First-principles data

Calculations on the reaction O-[C6H15Si]* + HfCl4 → O-HfCl3* + [C6H15Si]Cl at a full inhibitor layer of butyl(dimethylamino)dimethylsilane (bound by SiMe2(nBu)(NMe2) + H* → SiC6H15* + C2H7N; 2.1 per nm²) on amorphous SiO2 with 4.1×10¹⁴ OH/cm² (surface cell area 1.45 nm², p = 10 Pa) with transition-state theory on optB88-vdW//r²SCAN+rVV10 (remark: not checked against measurements; one patch of a glass that a learned potential made; the slab has a lower form; with estimated vibrations) yield a log10 of the net rate per site in s⁻¹ at 150 °C, ignoring competing reactions of -14.7, a log10 of the net rate per site in s⁻¹ at 250 °C, ignoring competing reactions of -12.0 and a log10 of the net rate per site in s⁻¹ at 350 °C, ignoring competing reactions of -10.1.
With transition-state theory on optB88-vdW//r²SCAN+rVV10, we obtain for the reaction WCl5 → WCl4* + Cl* at a full inhibitor layer of bis(dimethylamino)dimethylsilane (bound by SiMe2(NMe2)2 → SiC4H12N* + C2H6N*; 1.1 per nm²), less one molecule per cell, on bare TiN(100) (1.78 nm² cell, gas at 10 Pa) (remark: not checked against measurements; its electronic state is in doubt; the product can fall back, so it assumes a further step that takes 1 s; with estimated vibrations) a log10 of the net rate per site in s⁻¹ at 250 °C, ignoring competing reactions of 0.9, a log10 of the net rate per site in s⁻¹ at 400 °C, ignoring competing reactions of 0.8 and a log10 of the net rate per site in s⁻¹ at 550 °C, ignoring competing reactions of 0.9.
Calculations on the reaction Hf(NO3)4 → HfN4O12* (with its ring open) at a full inhibitor layer of butanethiol (bound by BuSH → C4H9* + S* + ½ H2; 2.7 per nm²) on bare W(110) (1.48 nm² cell, gas at 10 Pa) with transition-state theory on optB88-vdW//r²SCAN+rVV10 (remark: not checked against measurements; a product has no bond to the surface, and might desorb; an upper limit; its electronic state is in doubt; other bonds change too; the adsorbed precursor is ionized, so this holds only at about one per cell; with estimated vibrations) yield a log10 of the net rate per site in s⁻¹ at 150 °C, ignoring competing reactions of 4.1, a log10 of the net rate per site in s⁻¹ at 250 °C, ignoring competing reactions of 4.0 and a log10 of the net rate per site in s⁻¹ at 350 °C, ignoring competing reactions of 4.0.
With transition-state theory on rev-vdW-DF2//r²SCAN+rVV10, we obtain for the reaction MoOCl3* + H2 → MoHCl3(OH)* on a-Al2O3 (7.2 OH/nm²) bearing O-MoOCl3* from O-H* + MoOCl4 → O-MoOCl3* + HCl (surface cell area 1.11 nm², p = 10 Pa) (remark: not checked against measurements; one patch of a glass that a learned potential made; the product can fall back, so it assumes a further step that takes 1 s; the slab has a lower form; with estimated vibrations) a log10 of the net rate per site in s⁻¹ at 150 °C, ignoring competing reactions of -18.7, a log10 of the net rate per site in s⁻¹ at 250 °C, ignoring competing reactions of -15.9, a log10 of the net rate per site in s⁻¹ at 350 °C, ignoring competing reactions of -15.2 and a log10 of the net rate per site in s⁻¹ at 450 °C, ignoring competing reactions of -14.7.
With transition-state theory on rev-vdW-DF2//r²SCAN+rVV10, we obtain for the reaction MoO2Cl2 → MoO2Cl* + Cl* on (2×2) oxygen-covered Ru(0001) surface (¼ ML in threefold hcp sites) (surface cell area 1.01 nm², p = 10 Pa) (remark: this method missed its lab check on sticking probabilities; an upper limit; no saddle was found) a log10 of the net rate per site in s⁻¹ at 150 °C, ignoring competing reactions of 4.3, a log10 of the net rate per site in s⁻¹ at 250 °C, ignoring competing reactions of 4.2, a log10 of the net rate per site in s⁻¹ at 350 °C, ignoring competing reactions of 4.2 and a log10 of the net rate per site in s⁻¹ at 450 °C, ignoring competing reactions of 3.9.
Calculations on the reaction [C6H8]H* + RuO4 → [C6H8]ORuO2(OH)* at a full inhibitor layer of 1-hexyne (bound by BuCCH → C6H9* + ½ H2; 6.1 per nm²) on clean Cu(111) (surface cell area 1.48 nm², p = 10 Pa) with transition-state theory on rev-vdW-DF2//r²SCAN+rVV10 (remark: not checked against measurements; an unconfirmed saddle; each molecule is taken to wait as the bound ion; the adsorbed precursor is ionized, so this holds only at about one per cell; with estimated vibrations) yield a log10 of the net rate per site in s⁻¹ at 150 °C, ignoring competing reactions of -3.6, a log10 of the net rate per site in s⁻¹ at 250 °C, ignoring competing reactions of -3.0 and a log10 of the net rate per site in s⁻¹ at 350 °C, ignoring competing reactions of -4.2.
Calculations on the reaction [C5H13O2Si]* + Ru(tmm)(CO)3 → [C5H13O2Si]Ru(tmm)(CO)2* + CO (Ru(tmm)(CO)3 = tricarbonyl(trimethylenemethane)ruthenium) at a full inhibitor layer of trimethoxy(propyl)silane (bound by Si(nPr)(OMe)3 + H* → SiC5H13O2* + CH4O; 2.5 per nm²), less one molecule per cell, on amorphous HfO2 with 6.7×10¹⁴ OH/cm² (surface cell area 1.19 nm², p = 10 Pa) with transition-state theory on ωB97M-V//r²SCAN+rVV10 (remark: not checked against measurements; an unconfirmed saddle; one patch of a glass that a learned potential made; with estimated vibrations) yield a log10 of the net rate per site in s⁻¹ at 150 °C, ignoring competing reactions of -12.9, a log10 of the net rate per site in s⁻¹ at 250 °C, ignoring competing reactions of -10.8 and a log10 of the net rate per site in s⁻¹ at 350 °C, ignoring competing reactions of -9.3.
Calculations on the reaction [C5H7O2]* + HfCl4 → Cl* + [C5H7O2]HfCl3* at a full inhibitor layer of acetylacetone (enol) (bound by Hacac + OH* → C5H7O2* + H2O; 2.0 per nm²) on amorphous TiO2 with 4.1×10¹⁴ OH/cm² (surface cell area 1.46 nm², p = 10 Pa) with transition-state theory on ωB97M-V//r²SCAN+rVV10 (remark: not checked against measurements; a higher saddle may lie on the way; one patch of a glass that a learned potential made; the product can fall back, so it assumes a further step that takes 1 s; with estimated vibrations) yield a log10 of the net rate per site in s⁻¹ at 150 °C, ignoring competing reactions of -10.3, a log10 of the net rate per site in s⁻¹ at 250 °C, ignoring competing reactions of -8.3 and a log10 of the net rate per site in s⁻¹ at 350 °C, ignoring competing reactions of -7.0.
With transition-state theory on rev-vdW-DF2//r²SCAN+rVV10, we obtain for the reaction MoO2Cl2 → MoO2Cl* + Cl* at a full inhibitor layer of trimethoxy(propyl)silane (bound by Si(nPr)(OMe)3 → SiC5H13O2* + CH2O* + ½ H2; 2.0 per nm²), less one molecule per cell, on bare Mo(110) (1.54 nm² cell, gas at 10 Pa) (remark: not checked against measurements; an unconfirmed saddle; the product can fall back, so it assumes a further step that takes 1 s; with estimated vibrations) a log10 of the net rate per site in s⁻¹ at 250 °C, ignoring competing reactions of 1.9, a log10 of the net rate per site in s⁻¹ at 400 °C, ignoring competing reactions of 1.5 and a log10 of the net rate per site in s⁻¹ at 550 °C, ignoring competing reactions of 1.2.
Calculations on the reaction RuCpEt(CO)2 → Ru(C5H5)Et(CO)* + CO (RuCpEt(CO)2 = dicarbonyl(cyclopentadienyl)(ethyl)ruthenium) at a full inhibitor layer of acetic acid (bound by AcOH + NH2* → C2H3O2* + NH3; 4.3 per nm²) on a-Si3N4 with 4.3 NH2/nm² and 4.3 NH/nm² (surface cell area 1.16 nm², p = 10 Pa) with transition-state theory on ωB97M-V//r²SCAN+rVV10 (remark: not checked against measurements; a higher saddle may lie on the way; its edge-sharing tetrahedra may be unusually reactive; no saddle was found; one patch of a glass that a learned potential made; the products lie above the transition state; the slab has a lower form; with estimated vibrations) yield a log10 of the net rate per site in s⁻¹ at 150 °C, ignoring competing reactions of -22.8, a log10 of the net rate per site in s⁻¹ at 250 °C, ignoring competing reactions of -18.9 and a log10 of the net rate per site in s⁻¹ at 350 °C, ignoring competing reactions of -16.2.
With transition-state theory on rev-vdW-DF2//r²SCAN+rVV10, we obtain for the reaction O-H* + HfCp(OMe)3 → O-Hf(OMe)3* + CpH (HfCp(OMe)3 = (cyclopentadienyl)trimethoxohafnium) on amorphous Ta2O5 with 4.7×10¹⁴ OH/cm² (surface cell area 1.27 nm², p = 10 Pa) (remark: this method missed its lab check on sticking probabilities; includes a rearrangement of the surface; one patch of a glass that a learned potential made; the slab has a lower form; with estimated vibrations) a log10 of the net rate per site in s⁻¹ at 150 °C, ignoring competing reactions of 3.9, a log10 of the net rate per site in s⁻¹ at 250 °C, ignoring competing reactions of 2.3, a log10 of the net rate per site in s⁻¹ at 350 °C, ignoring competing reactions of 0.9 and a log10 of the net rate per site in s⁻¹ at 450 °C, ignoring competing reactions of -0.1.
Calculations on the reaction O-H* + Ru(tmm)(CO)3 → O-Ru(CO)3(tmm·H)* (Ru(tmm)(CO)3 = tricarbonyl(trimethylenemethane)ruthenium) on amorphous InGaZnO4 with 6.9×10¹⁴ OH/cm² (surface cell area 1.16 nm², p = 10 Pa) with transition-state theory on r²SCAN+rVV10 (remark: this method missed its lab check on sticking probabilities; a lower path may exist; one patch of a glass that a learned potential made; the product can fall back, so it assumes a further step that takes 1 s; the saddle may be that of another motion; the slab has a lower form) yield a log10 of the net rate per site in s⁻¹ at 150 °C, ignoring competing reactions of -5.6, a log10 of the net rate per site in s⁻¹ at 250 °C, ignoring competing reactions of -7.1, a log10 of the net rate per site in s⁻¹ at 350 °C, ignoring competing reactions of -8.2 and a log10 of the net rate per site in s⁻¹ at 450 °C, ignoring competing reactions of -8.9.
With transition-state theory on optB88-vdW//r²SCAN+rVV10, we obtain for the reaction O-H* + WF6 → O-WF5* + HF on Cu2O(100) with 5.6 bridging OH per nm² (a model of copper's native oxide) (1.43 nm² cell, gas at 10 Pa) (remark: r2SCAN+rVV10 missed its lab check on sticking probabilities) a log10 of the net rate per site in s⁻¹ at 150 °C, ignoring competing reactions of 0.1, a log10 of the net rate per site in s⁻¹ at 250 °C, ignoring competing reactions of 0.1, a log10 of the net rate per site in s⁻¹ at 350 °C, ignoring competing reactions of 0.0 and a log10 of the net rate per site in s⁻¹ at 450 °C, ignoring competing reactions of 0.0.
Calculations on the reaction HfCp(NMe2)3 → Hf(NMe2)3* + C5H5* (HfCp(NMe2)3 = (cyclopentadienyl)tris(dimethylamido)hafnium) on clean Co(0001) (surface cell area 0.84 nm², p = 10 Pa) with transition-state theory on rev-vdW-DF2//r²SCAN+rVV10 (remark: this method missed its lab check on sticking probabilities; crowded by its periodic images; from a constrained structure, not a true saddle; with estimated vibrations) yield a log10 of the net rate per site in s⁻¹ at 150 °C, ignoring competing reactions of 4.1, a log10 of the net rate per site in s⁻¹ at 250 °C, ignoring competing reactions of 4.1, a log10 of the net rate per site in s⁻¹ at 350 °C, ignoring competing reactions of 4.0 and a log10 of the net rate per site in s⁻¹ at 450 °C, ignoring competing reactions of 2.5.
With transition-state theory on rev-vdW-DF2//r²SCAN+rVV10, we obtain for the reaction O-H* + Hf(OiPr)4 → O-Hf(OiPr)3* + iPrOH (Hf(OiPr)4 = tetraisopropoxohafnium) on amorphous WO3 slab with a surface OH density of 4.1 per nm², modeling the native oxide on tungsten (surface cell area 1.46 nm², p = 10 Pa) (remark: this method missed its lab check on sticking probabilities; an upper limit; no saddle was found; one patch of a glass that a learned potential made; other bonds change too) a log10 of the net rate per site in s⁻¹ at 150 °C, ignoring competing reactions of 4.1, a log10 of the net rate per site in s⁻¹ at 250 °C, ignoring competing reactions of 4.1, a log10 of the net rate per site in s⁻¹ at 350 °C, ignoring competing reactions of 4.0 and a log10 of the net rate per site in s⁻¹ at 450 °C, ignoring competing reactions of 4.0.
With transition-state theory on optB88-vdW//r²SCAN+rVV10, we obtain for the reaction Ru(tmm)(CO)3 → Ru(tmm)(CO)2* + CO (Ru(tmm)(CO)3 = tricarbonyl(trimethylenemethane)ruthenium) at a full inhibitor layer of (dimethylamino)trimethylsilane (bound by SiMe3(NMe2) + H* → SiC3H9* + C2H7N; 2.5 per nm²), less one molecule per cell, on amorphous Si2N2O with 1.7 NH2, 3.4 OH and 3.4 NH per nm² (1.18 nm² cell, gas at 10 Pa) (remark: not checked against measurements; its edge-sharing tetrahedra may be unusually reactive; one patch of a glass that a learned potential made; the slab has a lower form; with estimated vibrations) a log10 of the net rate per site in s⁻¹ at 150 °C, ignoring competing reactions of -12.8, a log10 of the net rate per site in s⁻¹ at 250 °C, ignoring competing reactions of -10.3 and a log10 of the net rate per site in s⁻¹ at 350 °C, ignoring competing reactions of -8.6.
With transition-state theory on rev-vdW-DF2//r²SCAN+rVV10, we obtain for the reaction O-H* + Ru(tmm)(CO)3 → O-Ru(CO)3(tmm·H)* (Ru(tmm)(CO)3 = tricarbonyl(trimethylenemethane)ruthenium) at a full inhibitor layer of butanal (bound by butanal + H* → C4H9O*; 3.0 per nm²) on hydroxylated m-ZrO2(-111) surface (4.5 bridging OH/nm²) (surface cell area 1.33 nm², p = 10 Pa) (remark: not checked against measurements; from a constrained structure, not a true saddle; the product can fall back, so it assumes a further step that takes 1 s; the true top may be higher; with estimated vibrations) a log10 of the net rate per site in s⁻¹ at 150 °C, ignoring competing reactions of -27.1, a log10 of the net rate per site in s⁻¹ at 250 °C, ignoring competing reactions of -24.5 and a log10 of the net rate per site in s⁻¹ at 350 °C, ignoring competing reactions of -22.7.
Calculations on the reaction H2 → H* + H* on NiAl (110), bare (surface cell area 0.92 nm², p = 10 Pa) with transition-state theory on optB88-vdW//r²SCAN+rVV10 (remark: r2SCAN+rVV10 missed its lab check on barriers; assumes that the H is carried off) yield a log10 of the net rate per site in s⁻¹ at 150 °C, ignoring competing reactions of -0.2, a log10 of the net rate per site in s⁻¹ at 250 °C, ignoring competing reactions of 0.5, a log10 of the net rate per site in s⁻¹ at 350 °C, ignoring competing reactions of 1.0 and a log10 of the net rate per site in s⁻¹ at 450 °C, ignoring competing reactions of 1.3.
With transition-state theory on r²SCAN+rVV10, we obtain for the reaction Ru(dmpd)2 → Ru(dmpd)* + dmpd* (with further changes of bonds; Ru(dmpd)2 = bis(2,4-dimethylpentadienyl)ruthenium) on clean C54-TiSi2(001) surface (surface cell area 1.57 nm², p = 10 Pa) (remark: this method missed its lab check on sticking probabilities; a higher saddle may lie on the way; crowded by its periodic images; includes a rearrangement of the surface; other bonds change too; the adsorbed molecule has a nearly broken bond; the product can fall back, so it assumes a further step that takes 1 s; the saddle may be that of another motion; the slab has a lower form; with estimated vibrations) a log10 of the net rate per site in s⁻¹ at 150 °C, ignoring competing reactions of -8.7, a log10 of the net rate per site in s⁻¹ at 250 °C, ignoring competing reactions of -4.8, a log10 of the net rate per site in s⁻¹ at 350 °C, ignoring competing reactions of -2.3 and a log10 of the net rate per site in s⁻¹ at 450 °C, ignoring competing reactions of -1.7.